DFT results

Within GGA-PBEsol, InGaSe2 (P4/nbm) is found to have an enthalpy of formation of -0.39 eV per atom.

Hf substituting for Zr in CdZrO3 (R3c) (1 in 6) was studied in GGA-PBEsol, where its unit cell dimension a equals 5.547 Å, its unit-cell edge length c equals 14.47 Å, its average nearest-neighbor distance at the 6-coordinate dopant site equals 2.086 Å and its relative change in volume per atom equals -0.367 %.